Crystal, Space group, Case, Functional, Remark, Result
CsGeSe2, "C2/m, no. 12", -, r²SCAN+rVV10, -, bulk modulus 17 GPa
TaNi5Be2(100), "P4/nmm, no. 129", nonmagnetic calculation, DFT-r2SCAN, -, work function 4.81 eV
EuIn16Ga18GeAs36, "Pm, no. 6", -, DFT-HSE06, -, calculated band gap 0.35 eV
Ni2Pd6CuAu3Al6, "Amm2, no. 38", -, DFT-r2SCAN, -, bulk modulus 166 GPa
Ca2ScSbN4, "P2/c, no. 13", -, r²SCAN+rVV10, -, volume 12.8 Å³ per atom
BaSrAg4Si2S8, P222, -, r²SCAN+rVV10, -, calculated band gap 1.21 eV
CsIr6Zn4As2, P4/mmm, -, DFT-r2SCAN, -, volume 17.6 Å³ per atom
high-pressure clinoenstatite (magnesium metasilicate), -, (130)-oriented surface, DFT-r2SCAN, -, surface energy 1.22 J/m²
Zn3Mo2O9, "P21/m, no. 11", -, DFT-r2SCAN, -, depth of the self-trapped hole's level 0.92 eV; hole self-trapping energy 0.36 eV
MgZnPtO4, "Imma, no. 74", -, "the study of doping limits (r²SCAN, against HSE06's band edges)", -, p-type doping limit above the valence-band top 0.48 eV; n-type doping limit below the conduction-band bottom 0.68 eV; lower doping limit 0.48 eV
Hf5TiC6, P4/mmm, -, DFT-r2SCAN, -, net moment 0.00 μB per atom
Na4Sn3GeP4, P3m1, (0001) surface, r²SCAN+rVV10, may be polar, surface energy 0.61 J/m²
Ba(PF6)2, P-4m2, -, HSE06+D3, -, net moment 0.00 μB per atom
AlZr2SiSe2, P-4m2, -, DFT-r2SCAN, -, net moment 0.00 μB per atom
V3NiO, "Cmcm, no. 63", -, DFT-r2SCAN, -, shear modulus 66 GPa; Young's modulus 175 GPa
MnFe5Al2(100), "P-4m2, no. 115", -, DFT-r2SCAN, -, surface energy 2.04 J/m²